Simulation summary

crystal & space group & case & method & remark & result \\
\hline
InAs & F-43m & Si on In's site at the antiphase boundary on (110), after sliding sideways from the ideal structure, charge +1 & HSE06 on r²SCAN geometries & not checked against measurements; the reference site may not be converged & segregation energy at the site closest to the fault plane (negative = bound) -0.217 eV \\
indium mononitride & P6$_{3}$mc, #186 & substitutional Si on the N site at the (10$\bar{1}$0) IDB*, charge -1 & HSE06 on r²SCAN geometries & not checked against measurements & segregation energy at the site closest to the fault plane (negative = bound) 0.213 eV; segregation energy at the lowest-energy site near the fault (negative = bound) -0.007 eV \\
ruthenium monoaluminide & Pm$\bar{3}$m, #221 & Ru-site Nb at the (110) generalized stacking fault, at the energy maximum along the [001] slip path, & DFT-r2SCAN & not checked against measurements; this method probably overstates the magnetism; the straight path's top, though a path that relaxes sideways is lower & segregation energy at the site closest to the fault plane (negative = bound) -0.061 eV; segregation energy at the lowest-energy site near the fault (negative = bound) -0.095 eV \\
elemental ruthenium & Fm$\bar{3}$m, #225 & Pt_Ru at the ISF on the (111) plane & r²SCAN (VASP) & not checked against measurements & segregation energy at the site closest to the fault plane (negative = bound) 0.450 eV; segregation energy at the lowest-energy site near the fault (negative = bound) -0.028 eV \\
molybdenum & Im$\bar{3}$m, #229 & Ga_Mo at the unstable stacking fault along the 1/2[1$\bar{1}$1] slip path on (110) & PBEsol on r²SCAN geometries & not checked against measurements & segregation energy at the site closest to the fault plane (negative = bound) -0.555 eV \\
gallium monoarsenide & F$\bar{4}$3m, #216 & Al_Ga at the ISF on the (111) plane, charge 0 & HSE06 on r²SCAN geometries (VASP) & not checked against measurements & segregation energy at the site closest to the fault plane (negative = bound) -0.011 eV \\
Ge & Fd-3m & interstitial Ar at the intrinsic stacking fault on (111), charge 0 & r²SCAN (VASP) & not checked against measurements & segregation energy at the lowest-energy site in the fault (negative = bound) -1.436 eV \\
Si & Fd-3m & Pb on Si's site at the intrinsic stacking fault on (111), charge 0 & HSE06 on r²SCAN geometries (VASP) & not checked against measurements & segregation energy at the site closest to the fault plane (negative = bound) -0.081 eV \\